Calculated properties

formula, space group, method, remark, result, measured
ZnCo2O3, Cmc21, r²SCAN+U, -, net magnetic moment 0.00 μB per atom, -
rhombohedral OsRbO3, #166, r2SCAN, -, formation energy -1.42 eV per atom, -
NiSnO2(OH)2, Pc, r²SCAN+rVV10, -, largest atomic moment 1.65 μB; magnetisation 0.00 T; lead of parallel spins over the best other order -5 meV per magnetic atom, -
trigonal Ca2SrP2, #164, r²SCANh, -, net magnetic moment 0.00 μB per atom, -
monoclinic FeNiLa2O6, #12, PBE+U, -, volume 12.3 Å³ per atom, -
CsNdCdTe3, Cmcm, HSE06, 4f levels left out, computed least direct gap 2.26 eV, -
hollandite TiO2, I4/m, HSE06, -, computed band gap 4.24 eV, "TiO2 (anatase, I41/amd): band gap = 3.2 eV (bulk)"
hexagonal AuBaSb, #194, r2SCAN, -, density 8.07 g/cm³; energy above competing phases -127 meV/atom; cohesive energy 3.75 eV/atom; states at Fermi level 0.03 per eV per atom, -
MgBe2H6, I-42d, HSE06, -, computed band gap 5.73 eV, -
tetragonal Ga3CuAs2Te2, #115, r²SCAN+rVV10, -, volume 24.6 Å³ per atom, -
BaLaCu2O6, P4/mmm, r2SCAN, -, density 7.06 g/cm³; energy above competing phases 54 meV/atom; cohesive energy 4.98 eV/atom; states at Fermi level 0.26 per eV per atom, -
orthorhombic AuMg2, #62, PBE, -, formation energy -0.51 eV per atom, -
monoclinic EuPSe3, #14, PBE, -, net magnetic moment 1.40 μB per atom, -
rhombohedral ordered Rb1.5K1.5AgO, #166, HSE06, -, computed band gap 1.21 eV, -
monoclinic ZrNa2Br6, #14, r2SCAN, -, formation energy -1.71 eV per atom, -
MgGeN2, I-42d, r²SCANh, -, volume 11.6 Å³ per atom, -